Computed values

- the gas-phase reaction TaF4(NMe2) → TaHF4 + MeN=CH2: ωB97M(2)//PBE0-D3(BJ) (remark: not checked against measurements; the saddle lies below the separated products) one-step enthalpic barrier at 298 K 187.5 kJ/mol
- gas-phase reaction Si(OtBu)4 + HF → SiF(OtBu)3 + tBuOH: r2SCAN-D4//PBE0-D3(BJ) (remark: not checked against measurements; the barrier from the reactants' complex may be much higher) one-step activation enthalpy at 298 K relative to the separated reactants 66.5 kJ/mol